First-principles data

orthorhombic NbCdLiO<sub>4</sub> [Cmcm, no. 63] was studied in r2SCAN meta-GGA, where its Nb-site V<sub>zz</sub> equals 6.56 ×10²¹ V/m², its asymmetry parameter η of the Nb EFG tensor equals 0.36, its abs(C<sub>Q</sub>) for Nb equals 50.8 MHz and its highest Nb NQR frequency equals 8.37 MHz. hexagonal AgCu<sub>3</sub>Pd<sub>3</sub> [P6<sub>3</sub>/m, no. 176] was studied in r2SCAN meta-GGA, where its Pd-site V<sub>zz</sub> equals 0.68 ×10²¹ V/m², its asymmetry parameter η of the Pd EFG tensor equals 0.37, its abs(C<sub>Q</sub>) for Pd equals 10.8 MHz, its highest Pd NQR frequency equals 3.17 MHz, its Cu-site V<sub>zz</sub> equals 1.40 ×10²¹ V/m² and its asymmetry parameter η of the Cu EFG tensor equals 0.90. Within r2SCAN meta-GGA, tetragonal Pd<sub>5</sub>GeSb [P4/mmm, no. 123] is found to have a Ge-site V<sub>zz</sub> of -0.52 ×10²¹ V/m², an asymmetry parameter η of the Ge EFG tensor of 0.00, an abs(C<sub>Q</sub>) for Ge of 2.47 MHz, a highest Ge NQR frequency of 0.412 MHz, a Sb-site V<sub>zz</sub> of 2.59 ×10²¹ V/m² and an asymmetry parameter η of the Sb EFG tensor of 0.00. orthorhombic AuAg<sub>2</sub>Sr [Cmcm, no. 63] was studied in r2SCAN meta-GGA, where its Sr-site V<sub>zz</sub> equals 3.92 ×10²¹ V/m², its asymmetry parameter η of the Sr EFG tensor equals 0.04, its abs(C<sub>Q</sub>) for Sr equals 28.9 MHz, its highest Sr NQR frequency equals 4.81 MHz, its Ag-site V<sub>zz</sub> equals 2.23 ×10²¹ V/m² and its asymmetry parameter η of the Ag EFG tensor equals 0.37. Within r2SCAN meta-GGA, orthorhombic Ta<sub>2</sub>InS<sub>4</sub> [Imm2, no. 44] is found to have an In-site V<sub>zz</sub> of 3.13 ×10²¹ V/m², an asymmetry parameter η of the In EFG tensor of 0.01, an abs(C<sub>Q</sub>) for In of 58.5 MHz, a highest In NQR frequency of 9.75 MHz, a Ta-site V<sub>zz</sub> of -9.21 ×10²¹ V/m² and an asymmetry parameter η of the Ta EFG tensor of 0.02. GdSi2 [I41/amd] was studied in r2SCAN meta-GGA, where its Gd-site V<sub>zz</sub> equals 1.91 ×10²¹ V/m², its asymmetry parameter η of the Gd EFG tensor equals 0.07, its abs(C<sub>Q</sub>) for Gd equals 58.5 MHz, its highest Gd NQR frequency equals 29.3 MHz, its Si-site V<sub>zz</sub> equals -2.35 ×10²¹ V/m² and its asymmetry parameter η of the Si EFG tensor equals 0.23. Within r2SCAN meta-GGA, monoclinic Y<sub>5</sub>Se [Cm, no. 8] is found to have a Se-site V<sub>zz</sub> of 6.41 ×10²¹ V/m² and an asymmetry parameter η of the Se EFG tensor of 0.55. Within r2SCAN+rVV10, Ag3TcBr6Cl2 [C2/m] is found to have a Tc-site V<sub>zz</sub> of -0.17 ×10²¹ V/m², an asymmetry parameter η of the Tc EFG tensor of 0.28, an abs(C<sub>Q</sub>) for Tc of 0.519 MHz, a highest Tc NQR frequency of 0.086 MHz, a Cl-site V<sub>zz</sub> of -14.3 ×10²¹ V/m² and an asymmetry parameter η of the Cl EFG tensor of 0.66. trigonal Zn<sub>2</sub>Pt<sub>2</sub>ScSr [P-3m1, no. 164] was studied in r2SCAN meta-GGA, where its Sr-site V<sub>zz</sub> equals -5.91 ×10²¹ V/m², its asymmetry parameter η of the Sr EFG tensor equals 0.00, its abs(C<sub>Q</sub>) for Sr equals 43.6 MHz, its highest Sr NQR frequency equals 7.26 MHz, its Sc-site V<sub>zz</sub> equals 1.25 ×10²¹ V/m² and its asymmetry parameter η of the Sc EFG tensor equals 0.00. Within r2SCAN meta-GGA, cubic PaGdRa<sub>2</sub>O<sub>6</sub> [Fm-3m, no. 225] is found to have a Ra-site V<sub>zz</sub> of 0.00 ×10²¹ V/m², a Gd-site V<sub>zz</sub> of 0.00 ×10²¹ V/m², a Pa-site V<sub>zz</sub> of 0.00 ×10²¹ V/m², an O-site V<sub>zz</sub> of -2.33 ×10²¹ V/m², an asymmetry parameter η of the O EFG tensor of 0.00 and an abs(C<sub>Q</sub>) for O of 1.44 MHz. rhombohedral BiAg<sub>8</sub>Ca<sub>3</sub> [R3m, no. 160] was studied in r2SCAN meta-GGA, where its Bi-site V<sub>zz</sub> equals -2.37 ×10²¹ V/m², its asymmetry parameter η of the Bi EFG tensor equals 0.00, its abs(C<sub>Q</sub>) for Bi equals 24.2 MHz and its highest Bi NQR frequency equals 4.03 MHz. Within r2SCAN+U, trigonal Ce<sub>2</sub>CsBr<sub>6</sub> [P-31m, no. 162] is found to have a Cs-site V<sub>zz</sub> of -0.71 ×10²¹ V/m², an asymmetry parameter η of the Cs EFG tensor of 0.28, an abs(C<sub>Q</sub>) for Cs of 0.059 MHz, a highest Cs NQR frequency of 0.013 MHz, a Br-site V<sub>zz</sub> of -5.75 ×10²¹ V/m² and an asymmetry parameter η of the Br EFG tensor of 0.19. Within r2SCAN meta-GGA, monoclinic RbSbC<sub>2</sub>O<sub>6</sub> [C2/c, no. 15] is found to have a Rb-site V<sub>zz</sub> of -4.64 ×10²¹ V/m², an asymmetry parameter η of the Rb EFG tensor of 0.06, an abs(C<sub>Q</sub>) for Rb of 15.0 MHz, a highest Rb NQR frequency of 7.49 MHz, a Sb-site V<sub>zz</sub> of -29.6 ×10²¹ V/m² and an asymmetry parameter η of the Sb EFG tensor of 0.51. triclinic C<sub>12</sub>H<sub>11</sub>N<sub>5</sub>O<sub>2</sub>S [P-1, no. 2] was studied in r2SCAN+rVV10, where its S-site V<sub>zz</sub> equals 20.9 ×10²¹ V/m², its asymmetry parameter η of the S EFG tensor equals 0.73, its abs(C<sub>Q</sub>) for S equals 35.1 MHz and its highest S NQR frequency equals 19.0 MHz. tetragonal Ga<sub>2</sub>Ni<sub>4</sub>Sr [I4/mcm, no. 140] was studied in r2SCAN meta-GGA, where its Sr-site V<sub>zz</sub> equals 11.8 ×10²¹ V/m², its asymmetry parameter η of the Sr EFG tensor equals 0.00, its abs(C<sub>Q</sub>) for Sr equals 86.8 MHz, its highest Sr NQR frequency equals 14.5 MHz, its Ni-site V<sub>zz</sub> equals -2.38 ×10²¹ V/m² and its asymmetry parameter η of the Ni EFG tensor equals 0.37. Within r2SCAN+rVV10, Ba2InSbTe5 [Pnma] is found to have an In-site V<sub>zz</sub> of 4.90 ×10²¹ V/m², an asymmetry parameter η of the In EFG tensor of 0.74, an abs(C<sub>Q</sub>) for In of 91.4 MHz, a highest In NQR frequency of 14.5 MHz, a Sb-site V<sub>zz</sub> of -8.47 ×10²¹ V/m² and an asymmetry parameter η of the Sb EFG tensor of 0.19.